Calculated properties

Crystal; Space group; System; Method; Remark; Highest power factor over relaxation time (300 K) [×10¹⁰ W/(m K² s)]; Highest power factor over relaxation time (600 K) [×10¹⁰ W/(m K² s)]; Highest power factor over relaxation time (900 K) [×10¹⁰ W/(m K² s)]
monoclinic AgBi2S3Cl; P21/m; hole carriers; HSE06 with spin–orbit coupling; -; 36; 71; 94
Al(IO3)3; P63; holes; r2SCAN with spin–orbit coupling; The holes are so heavy that they may hop rather than move in bands, which the calculation assumes; 6.5; 6.9; 7.7
orthorhombic ZrSnS3; Pnma; conduction-band electrons; r2SCAN with spin–orbit coupling; The undoped crystal's own electrons and holes change the coefficient by 10 μV/K or more up to 10¹⁸ per cm³ at 900 K, and the second set's often at heavier doping and lower temperature too. Those values hang on the gap, and on giving electrons and holes the same relaxation time. r2SCAN usually makes a gap too narrow. HSE06 gives these bands a gap of 1.52 eV; 14; 27; 40
SrPdP2O7; Imma; holes; HSE06 with spin–orbit coupling; -; 24; 33; 39